Calculated properties

We ran r²SCAN+rVV10 on amorphous HfO2 bearing 6.7 OH per nm², with adsorbed SiF4 (adsorbed as the whole molecule, 0.84 per square nanometre) (remark: not checked against measurements; one small patch, and a learned potential made the glass) and found that its energy of adsorption, negative when adsorption is favorable is -1.64 eV.
When the first transition state (TS1) of Ga–As bond cleavage by H2O, assisted by NH3, in the Ga(OH)2(H2O)-AsH2 cluster model of GaAs in water (3 further explicit waters, etchant at 1 mol/L, hydrolysis; at this point: H transfer) is calculated with ωB97M-V/SMD//B3LYP-D4, the Ga-As Wiberg bond order (bond to the leaving group) is 0.76, the q_IAO(central Ga) is 1.15 e and the IAO charge on the leaving As is 0.23 e.
When an O atom (bonded to 1 In and 3 Zn; 3.10 Å from the defect) at an O vacancy holding one H (charge -1; as H on metal; the missing O was bonded to 1 Ga and 2 Zn; nearest metals Zn at 1.6 Å, Ga at 1.7 Å, Zn at 2.1 Å, Zn at 2.8 Å and Zn at 3.7 Å) in a-InGaZnO4 at a low density of 5.24 g/cm³ is calculated with HSE06 on r²SCAN geometries (remark: such values missed their lab check; a learned potential made the glass; it may ionize in a larger cell; metals trap two of the electrons, and in HSE06 such forms are almost never as stable as charge +1), the ¹⁷O NMR quadrupolar coupling parameter C_Q is 1.86 MHz.
We ran LAK on r²SCAN geometries on an In atom (bonded to 6 O; 3.43 Å from the defect) at an O vacancy holding two H (charge 0; as two H on metals; the missing O was bonded to 1 In, 1 Ga and 2 Zn; nearest metals In at 1.9 Å, Ga at 2.0 Å, Zn at 2.1 Å, Zn at 2.2 Å and Zn at 3.6 Å) in amorphous In-Ga-Zn oxide (In:Ga:Zn = 2:1:1) (remark: such values missed their lab check, which had only other elements; a learned potential made the glass) and found that its C_Q(¹¹⁵In) is -145 MHz.
We ran r²SCAN+rVV10 on the reaction SnCl4(g) → SnCl3* + Cl* (dissociative adsorption) at the two atoms of one dimer (bare Si and bare Si) on Si(001)-(2×1) with all other surface sites capped by H (A = 2.36 nm² per surface cell) and found that its Sn–Si distance for the bond formed in the reaction, in the product is 2.58 Å and its Cl–Si distance for the bond formed in the reaction, in the product is 2.07 Å.
We ran r²SCAN+rVV10 on a free-standing (01-12)-cut membrane of corundum-structured Al2O3 (R-3c) comprising 8 cationic layers (Miller indices referred to a 4.8 × 4.8 × 13.0 Å cell, 2 H2O adsorbed per 24 Å² surface cell on each side) (remark: not checked against measurements) and found that its energy relative to bulk corundum (α phase, R-3c) and isolated H2O at 0 K is -50.3 meV per cation.
When rock-salt AlN co-doped with 8.33 at.% Ca and 4.17 at.% Ta (cation basis) (0 GPa, Al42Ca4Ta2N48 quasirandom supercell, single configuration) is calculated with DFT (PBEsol) (remark: the same calculation in r2SCAN+rVV10 missed its lab check), the energy difference from the wurtzite phase, E − E_wurtzite is 220.3 meV per formula unit.
We ran scalar-relativistic Hartree-Fock on a two-atom system of uncharged Sc and Ga in free space (lowest-energy state found, zero impact parameter, as a function of c.m. collision energy) (remark: not checked against measurements) and found that its r_min(E = 1000 eV) is 0.524 Å and its r_min(E = 3000 eV) is 0.3587 Å.
When a C atom (in CH2; bonded to 2 H, and to 3 Mo of the surface) of the adsorbed product of the step Me* → CH2* + H* (earlier: Me is adsorbed alone) on bare Mo(110) (coverage 0.89 per nm²) is calculated with r²SCAN on r²SCAN+rVV10 geometries (remark: the product may have lower forms), the initial-state Bader charge of C (no core hole) is -0.89 e, the Bader charge on C in the core-hole state, including the charge of the hole is -1.39 e and the number of electrons gained by the adsorbate on core-hole formation from Bader analysis, which overestimates the charge transfer is 0.82.
We ran r²SCAN ΔSCF on HSE06 geometries on an In atom (bonded to 3 O at 2.11 to 2.24 Å and 1 Zn at 2.76 Å; 1.6 Å from the defect's centre; 1.4 Å into the amorphous InGa3Zn2O8 from the interface) at an O vacancy (charge 0; 2.5 Å into the amorphous InGa3Zn2O8 from the interface) in a stack of amorphous HfO2 on amorphous InGa3Zn2O8 (remark: atoms' shifts narrowly missed their lab check; one small model of the interface) and found that its In 3d chemical shift relative to the same atom in the absence of the defect is 0.17 eV.
We ran r²SCAN-D4/SMD//B3LYP-D4 with no outer waters and a literature proton hydration energy on the aqueous deprotonation reaction [Ni(NO3)(H2O)5]⁺ → [Ni(NO3)(OH)(H2O)4] + H⁺ (ligand, in any protonation state: nitrate) (remark: the same calculation in ωB97M-V/SMD missed its lab check; the method's mean absolute error on like measurements is 4.0 log units) and found that its acid dissociation exponent at 25 °C is 12.3.
When Ta self-diffusion in bulk bcc Ta is calculated with r2SCAN meta-GGA (remark: this method missed its lab check), the activation energy of diffusion, Ea, with any defect formation energy included is 3.89 eV.
When Li on Rh's site in Rh (Fm-3m) is calculated with optB86b-vdW on r²SCAN geometries (remark: not checked against measurements), the E_sol(Li) vs. bulk Li is -0.06 eV.
When HfCl4 adsorbed on a full inhibitor layer of acetic acid (bound by AcOH + OH* → C2H3O2* + H2O; 3.9 per nm²), less one molecule per cell, on amorphous Ta2O5 with 4.7 OH per nm² (1.27 nm² cell, gas at 10 Pa) is calculated with transition-state theory on optB88-vdW//r²SCAN+rVV10 (remark: not checked against measurements; one patch of a glass that a learned potential made; the slab has a lower form; with estimated vibrations), the log10 of the equilibrium site occupancy (fraction of sites) by the intact molecule at 250 °C, neglecting reactions is 0.0.
We ran r²SCAN+rVV10//rev-vdW-DF2 on SiCl3CH2CHCH2 adspecies on the Si termination of NiSi2(111) (remark: the same calculation in rev-vdW-DF2 missed its lab check) and found that its Ead (negative = bound) is -1.31 eV and its formation energy ΔEf with respect to gaseous CH4, SiH4, HCl and H2 is -0.65 eV.
When the gas-phase dissociative electron attachment e⁻ + AlCl2(AsH3) → AlCl(AsH3) + Cl⁻ is calculated with ωB97M-V//ωB97X-D3(BJ) (remark: not checked against measurements), the thermochemical threshold at 0 K is -0.46 eV.